Relaxed structures from a DFT study of the reaction Ga(C2H5)3(g) → Ga(C2H5)2* + C2H5* (dissociative adsorption; Ga(C2H5)2 goes to the Ge rest atom and C2H5 to the Ge adatom) at an adatom and the nearest rest atom (bare Ge and bare Ge) on clean Ge(111)-2×2 with adatoms

They can include metastable forms and reference structures, such as a clean host or a free molecule. Learned potentials proposed many of the starting structures, and made any amorphous part.

A slab (C6GaGe99H27), relaxed in r2SCAN+rVV10 with the first 36 atoms held:
133
Lattice="13.8573 0 0 6.9286 12.0007 0 0 0 32.5" pbc="T T F"
H 0 0 6
H 6.929 0 6
H 3.464 2 6
H 10.393 2 6
H 6.929 4 6
H 13.857 4 6
H 3.464 6 6
H 10.393 6 6
H 6.929 8.001 6
H 13.857 8.001 6
H 10.393 10.001 6
H 17.322 10.001 6
Ge 0 0 7.54
Ge 6.929 0 7.54
Ge 3.464 2 7.54
Ge 10.393 2 7.54
Ge 6.929 4 7.54
Ge 13.857 4 7.54
Ge 3.464 6 7.54
Ge 10.393 6 7.54
Ge 6.929 8.001 7.54
Ge 13.857 8.001 7.54
Ge 10.393 10.001 7.54
Ge 17.322 10.001 7.54
Ge 2.309 0 8.357
Ge 9.238 0 8.357
Ge 5.774 2 8.357
Ge 12.703 2 8.357
Ge 2.309 4 8.357
Ge 9.238 4 8.357
Ge 5.774 6 8.357
Ge 12.703 6 8.357
Ge 9.238 8.001 8.357
Ge 16.167 8.001 8.357
Ge 5.774 10.001 8.357
Ge 12.703 10.001 8.357
Ge 2.304 0.008 10.808
Ge 5.774 2 10.76
Ge 12.711 2 10.808
Ge 2.305 3.993 10.808
Ge 9.234 4.009 10.807
Ge 5.782 6.002 10.808
Ge 12.702 6.001 10.759
Ge 9.233 7.993 10.808
Ge 16.162 8.009 10.807
Ge 5.774 10.001 10.759
Ge 12.711 10.001 10.808
Ge 16.163 11.993 10.808
Ge 4.63 0.019 11.595
Ge 8.061 2 11.595
Ge 4.631 3.98 11.595
Ge 11.56 4.02 11.595
Ge 14.989 6 11.595
Ge 4.631 8.021 11.596
Ge 11.56 7.98 11.595
Ge 8.06 10 11.596
Ge 18.489 11.98 11.596
Ge 1.155 2 11.669
Ge 8.083 6 11.669
Ge 15.012 10 11.669
Ge 4.658 0.071 14.045
Ge 8.002 2.001 14.045
Ge 4.66 3.93 14.045
Ge 11.59 4.075 14.046
Ge 14.926 6.003 14.046
Ge 11.59 7.926 14.045
Ge 18.517 8.077 14.047
Ge 7.996 10 14.047
Ge 18.521 11.926 14.046
Ge 15.009 2.001 14.144
Ge 8.083 6.004 14.144
Ge 15.012 10.001 14.144
Ge 10.398 1.998 14.475
Ge 17.32 6.003 14.476
Ge 10.391 9.995 14.475
Ge 0.005 0.006 15.006
Ge 3.457 2 14.994
Ge 6.932 4.007 14.994
Ge 13.86 3.995 15.002
Ge 10.386 6 15.003
Ge 6.93 7.994 15.006
Ge 13.86 8.007 15.003
Ge 17.314 10.003 15.006
Ge 13.86 11.995 14.993
Ge 10.396 2.015 16.863
Ge 17.309 6.027 16.864
Ge 10.377 10.008 16.864
Ge 6.862 0.112 17.492
Ge 3.587 2.012 17.492
Ge 6.862 3.898 17.492
Ge 13.77 4.153 17.505
Ge 10.56 6.01 17.504
Ge 13.765 7.861 17.505
Ge 6.838 8.15 17.51
Ge 17.488 10.014 17.51
Ge 20.698 11.859 17.51
Ge 9.302 0.108 18.038
Ge 12.601 2.005 18.029
Ge 9.303 3.915 18.036
Ge 16.213 4.116 18.031
Ge 5.65 6.012 18.039
Ge 16.21 7.927 18.034
Ge 9.284 8.092 18.028
Ge 12.58 9.994 18.032
Ge 9.286 11.904 18.043
Ge 5.772 2.004 18.628
Ge 12.7 6.004 18.764
Ge 19.629 10.004 18.768
Ge 10.392 2.016 19.47
Ge 17.309 6.001 19.471
Ge 10.399 9.999 19.47
H 2.74 2.058 20.391
H 7.324 4.61 20.391
H 14.182 11.356 20.391
H 8.309 2.343 21.085
H 4.22 4.033 21.093
H 11.73 11.638 21.091
Ga 5.774 2.003 21.286
C 2.83 2.395 21.43
C 7.579 4.362 21.428
C 13.846 11.264 21.43
H 1.958 3.026 21.64
H 8.562 4.804 21.63
H 13.74 10.193 21.638
C 5.634 0.05 21.676
C 7.537 2.858 21.673
C 4.156 3.105 21.677
H 2.739 1.499 22.051
H 6.852 4.885 22.055
H 14.664 11.637 22.051
H 7.774 2.639 22.722
H 4.229 3.416 22.727
H 12.258 11.957 22.726

A slab (C6GaGe99H27), relaxed in r2SCAN+rVV10 with the first 36 atoms held:
133
Lattice="13.8573 0 0 6.9286 12.0007 0 0 0 32.5" pbc="T T F"
H 0 0 6
H 6.929 0 6
H 3.464 2 6
H 10.393 2 6
H 6.929 4 6
H 13.857 4 6
H 3.464 6 6
H 10.393 6 6
H 6.929 8.001 6
H 13.857 8.001 6
H 10.393 10.001 6
H 17.322 10.001 6
Ge 0 0 7.54
Ge 6.929 0 7.54
Ge 3.464 2 7.54
Ge 10.393 2 7.54
Ge 6.929 4 7.54
Ge 13.857 4 7.54
Ge 3.464 6 7.54
Ge 10.393 6 7.54
Ge 6.929 8.001 7.54
Ge 13.857 8.001 7.54
Ge 10.393 10.001 7.54
Ge 17.322 10.001 7.54
Ge 2.309 0 8.357
Ge 9.238 0 8.357
Ge 5.774 2 8.357
Ge 12.703 2 8.357
Ge 2.309 4 8.357
Ge 9.238 4 8.357
Ge 5.774 6 8.357
Ge 12.703 6 8.357
Ge 9.238 8.001 8.357
Ge 16.167 8.001 8.357
Ge 5.774 10.001 8.357
Ge 12.703 10.001 8.357
Ge 2.304 0.008 10.807
Ge 5.774 2 10.76
Ge 12.711 2 10.807
Ge 2.305 3.993 10.808
Ge 9.234 4.009 10.807
Ge 5.782 6.002 10.808
Ge 12.703 6 10.759
Ge 9.233 7.993 10.808
Ge 16.163 8.008 10.807
Ge 5.774 10 10.759
Ge 12.711 10.001 10.807
Ge 16.163 11.994 10.808
Ge 4.63 0.019 11.594
Ge 8.061 2 11.596
Ge 4.632 3.98 11.596
Ge 11.56 4.02 11.596
Ge 14.989 6 11.596
Ge 4.631 8.021 11.597
Ge 11.56 7.979 11.595
Ge 8.06 10 11.596
Ge 18.49 11.979 11.596
Ge 1.154 1.999 11.668
Ge 8.083 6 11.67
Ge 15.013 9.999 11.667
Ge 4.658 0.071 14.044
Ge 8.002 2.002 14.047
Ge 4.66 3.931 14.047
Ge 11.59 4.074 14.046
Ge 14.926 6.002 14.046
Ge 11.59 7.926 14.045
Ge 18.517 8.077 14.048
Ge 7.995 10.001 14.047
Ge 18.521 11.925 14.046
Ge 15.008 2.001 14.142
Ge 8.083 6.004 14.146
Ge 15.014 9.999 14.142
Ge 10.398 1.997 14.476
Ge 17.32 6.003 14.478
Ge 10.39 9.995 14.474
Ge 0.005 0.006 15.007
Ge 3.455 2 14.991
Ge 6.933 4.008 15
Ge 13.861 3.995 15.002
Ge 10.386 6 15.002
Ge 6.93 7.994 15.007
Ge 13.86 8.007 15.002
Ge 17.314 10.003 15.007
Ge 13.861 11.993 14.988
Ge 10.397 2.016 16.864
Ge 17.315 6.025 16.867
Ge 10.379 10.01 16.863
Ge 6.865 0.105 17.485
Ge 3.583 2.01 17.488
Ge 6.863 3.899 17.501
Ge 13.771 4.152 17.505
Ge 10.562 6.011 17.503
Ge 13.767 7.859 17.504
Ge 6.84 8.15 17.511
Ge 17.488 10.015 17.512
Ge 20.696 11.86 17.511
Ge 9.302 0.109 18.04
Ge 12.599 2.006 18.033
Ge 9.304 3.916 18.038
Ge 16.214 4.115 18.031
Ge 5.653 6.013 18.049
Ge 16.212 7.926 18.032
Ge 9.287 8.094 18.026
Ge 12.581 9.991 18.03
Ge 9.285 11.904 18.045
Ge 5.771 1.994 18.611
Ge 12.702 6.003 18.763
Ge 19.629 10.004 18.769
Ge 10.386 2.023 19.473
Ge 17.305 6.002 19.473
Ge 10.401 10 19.469
H 2.761 2.083 20.407
H 14.163 11.315 20.403
H 7.763 3.717 21.045
H 4.261 4.054 21.08
H 11.719 11.659 21.102
Ga 5.806 2.011 21.238
H 8.363 2.085 21.305
C 2.873 2.419 21.444
C 13.827 11.253 21.445
C 7.598 2.805 21.627
C 5.632 0.068 21.676
H 2.007 3.051 21.672
C 4.206 3.127 21.665
H 13.703 10.189 21.679
H 2.794 1.523 22.066
H 14.654 11.624 22.056
H 5.326 0.002 22.727
H 4.299 3.435 22.713
C 7.741 3.093 23.123
H 8.724 3.499 23.381
H 6.995 3.818 23.459
H 7.598 2.189 23.722

A slab (C6GaGe99H27), relaxed in r2SCAN+rVV10 with the first 36 atoms held:
133
Lattice="13.8573 0 0 6.9286 12.0007 0 0 0 32.5" pbc="T T F"
H 0 0 6
H 6.929 0 6
H 3.464 2 6
H 10.393 2 6
H 6.929 4 6
H 13.857 4 6
H 3.464 6 6
H 10.393 6 6
H 6.929 8.001 6
H 13.857 8.001 6
H 10.393 10.001 6
H 17.322 10.001 6
Ge 0 0 7.54
Ge 6.929 0 7.54
Ge 3.464 2 7.54
Ge 10.393 2 7.54
Ge 6.929 4 7.54
Ge 13.857 4 7.54
Ge 3.464 6 7.54
Ge 10.393 6 7.54
Ge 6.929 8.001 7.54
Ge 13.857 8.001 7.54
Ge 10.393 10.001 7.54
Ge 17.322 10.001 7.54
Ge 2.309 0 8.357
Ge 9.238 0 8.357
Ge 5.774 2 8.357
Ge 12.703 2 8.357
Ge 2.309 4 8.357
Ge 9.238 4 8.357
Ge 5.774 6 8.357
Ge 12.703 6 8.357
Ge 9.238 8.001 8.357
Ge 16.167 8.001 8.357
Ge 5.774 10.001 8.357
Ge 12.703 10.001 8.357
Ge 2.303 0.008 10.806
Ge 5.774 2.002 10.759
Ge 12.711 2.001 10.808
Ge 2.305 3.993 10.809
Ge 9.235 4.011 10.807
Ge 5.784 6.002 10.809
Ge 12.703 6.001 10.76
Ge 9.233 7.992 10.809
Ge 16.164 8.007 10.806
Ge 5.774 10.001 10.76
Ge 12.711 10 10.807
Ge 16.163 11.994 10.808
Ge 4.629 0.02 11.589
Ge 8.062 2.004 11.592
Ge 4.632 3.982 11.597
Ge 11.56 4.021 11.598
Ge 14.99 6 11.597
Ge 4.632 8.021 11.598
Ge 11.559 7.979 11.597
Ge 8.06 10 11.596
Ge 18.489 11.981 11.597
Ge 1.155 2 11.67
Ge 8.083 5.999 11.675
Ge 15.015 9.997 11.663
Ge 4.656 0.072 14.036
Ge 8.003 2.007 14.041
Ge 4.662 3.93 14.049
Ge 14.926 6.002 14.048
Ge 11.59 7.925 14.048
Ge 4.662 8.077 14.05
Ge 7.997 10.001 14.048
Ge 18.521 11.926 14.048
Ge 15.01 2.001 14.145
Ge 11.59 4.076 14.05
Ge 15.016 9.995 14.134
Ge 8.083 6 14.154
Ge 10.397 1.997 14.478
Ge 17.321 6.002 14.477
Ge 10.393 9.997 14.476
Ge 0.006 0.006 15.007
Ge 3.458 2.001 14.992
Ge 6.931 4.003 15.011
Ge 13.862 3.995 15.006
Ge 10.386 6 15.011
Ge 6.933 7.996 15.009
Ge 13.861 8.008 15.004
Ge 17.314 10.002 15.004
Ge 13.863 11.993 14.962
Ge 10.396 2.033 16.867
Ge 17.31 6.035 16.867
Ge 10.374 10.015 16.865
Ge 6.866 0.115 17.444
Ge 3.595 2.01 17.49
Ge 6.856 3.89 17.52
Ge 13.771 4.154 17.509
Ge 10.561 6.017 17.514
Ge 13.769 7.862 17.508
Ge 6.845 8.159 17.514
Ge 17.487 10.014 17.508
Ge 20.693 11.863 17.51
Ge 9.296 0.107 18.015
Ge 12.597 2.008 18.034
Ge 16.219 4.116 18.025
Ge 5.654 6.021 18.034
Ge 16.211 7.929 18.045
Ge 9.292 8.106 18.042
Ge 12.591 10.006 18.011
Ge 9.281 11.914 18.046
Ge 9.299 3.922 18.056
Ge 5.776 1.966 18.635
Ge 12.705 6.007 18.769
Ge 19.625 10.009 18.77
Ge 10.385 1.997 19.469
Ge 17.318 6.009 19.469
Ge 10.413 10.027 19.466
H 14.327 11.299 20.179
H 3.028 2.225 20.372
H 6.161 4.425 20.643
Ga 6.069 1.299 21.228
H 8.107 2.852 21.202
C 14.01 11.565 21.195
C 3.186 2.227 21.455
H 13.328 10.764 21.505
H 3.806 0.161 21.58
H 3.537 3.229 21.714
C 6.513 4.237 21.663
H 9 0.396 21.819
C 7.174 2.868 21.78
C 4.183 1.151 21.867
H 2.202 2.097 21.92
H 7.187 5.06 21.925
H 15.795 10.664 22.106
C 15.233 11.604 22.113
H 5.638 4.316 22.314
H 7.474 2.683 22.82
H 4.267 1.123 22.962
H 14.952 11.806 23.15
